DFT results

formula & space group & case & functional & remark & classical hole trapping barrier from configuration-coordinate potential energy curves, defect charge 0 before capture [eV] \\
\hline
wurtzite GaN & #186 & gallium vacancy neighboring a cadmium dopant on a gallium site, spin-polarized, total moment 1 μB at charge state +1 and 0 μB at charge state 0 & HISS & the same atoms are lower as another defect; from an extrapolated curve; such barriers missed their lab check, and real ones can be far lower & 0.24 \\